Calculated properties

Q: What does GGA-PBEsol give for AgTaPt2 (Pmm2, No. 25)?
A: The E_form is -0.33 eV/atom.

Q: What does HSE06 give for GeBiO2I (I4mm, No. 107)?
A: The E_form is -0.96 eV/atom.